Computed values

Q: What does HSE06 hybrid DFT give for KGeCl3 (R3c)?
A: The calculated band gap is 4.2 eV.

Task: estimate the r2SCAN meta-GGA result for RbMoAsO6 (Ima2).
Answer: calculated band gap 2.5 eV

Task: estimate the r2SCAN meta-GGA result for Pb2InS2I (R3m).
Answer: calculated band gap 0.7 eV

Q: What does HSE06 hybrid DFT give for BiO$_3$Zn (R3, rhombohedral)?
A: The calculated band gap is 2.2 eV.

Q: What does DD-r²SCANH give for AlCa$_3$N$_3$ (P2$_1$/c, monoclinic)?
A: The calculated band gap is 4.3 eV.

Task: estimate the r2SCAN meta-GGA result for GeRa$_2$ (Fm$\bar{3}$m, cubic).
Answer: calculated band gap 0.0 eV

Task: estimate the r²SCAN+D4 result for HfPtGe (Pnma).
Answer: calculated band gap 0.0 eV

Experimentally, BiIS (Pnma) has an optical gap of 1.56 eV (light polarised E parallel to c).
Q: What does HSE06 hybrid DFT give for demicheleite-(I) (BiIS) (Pnma, orthorhombic)?
A: The calculated band gap is 2.5 eV.